Calculated properties

At the HSE level, the point defect Br_O in cubic In2O3 (charge +2, spin 1/2, about C1 symmetry, nucleus: In with 6 O at 2.13 to 2.28 Å, 2.28 Å from the atom with the most spin) (remark: the isotropic part lacks core polarization) shows a Fermi contact hyperfine parameter a of ¹¹⁵In of -57.4 MHz and a b(¹¹⁵In) (A∥ = a + 2b) of -1.93 MHz.